Simulation summary

Formula  Symmetry  Method  L*  a* (CIELAB colour)  b* value  C* value in CIELAB color space
Ba3Ge2Bi3  C2/m  r2SCAN+rVV10  71  1  -3  3
tantalum tungsten telluride (TaWTe4)  Cm  r2SCAN+rVV10  66  2  -4  4
intermetallic Sr2Mg3Ag  R-3m  r²SCAN  91  -4  9  10
lanthanum palladium telluride (La5PdTe4)  I4/mmm  r2SCAN+rVV10  55  2  0.00  2
calcium lanthanum tin oxide (CaLa2SnO)  P4/mmm  r2SCAN+rVV10  69  0.00  -5  5
SnHgCuAgS4  I-4  r²SCAN  57  3  1  3
cesium cobalt sulfide (CsCo2S2)  I4/mmm  r²SCAN  63  -12  23  26
strontium zinc indium germanide (Sr2Zn3InGe4)  P-4m2  r²SCAN  78  -1  -2  2
ytterbium manganese germanide (YbMnGe)  P-62m  r²SCAN  76  -1  2  3
yttrium rhodium gallium silicide (Y2Rh3GaSi4)  P-4m2  r²SCAN  71  5  -1  5
nickel gallium boride (Ni6GaB2)  Immm  r²SCAN  82  -2  6  7
hafnium manganese boride (HfMnB4)  P6/mmm  r²SCAN  77  -3  5  6
yttrium iridium silicide (YIrSi3)  I4mm  r²SCAN  78  3  -1  3
ruthenium aluminum phosphide (Ru4Al3P)  Pmmm  r²SCAN  67  -2  -10  10
TiSb3S8  R-3m  r2SCAN+rVV10  56  0.00  -4  4
Ti5Ga2Si2  Cmce  r²SCAN  77  -1  3  3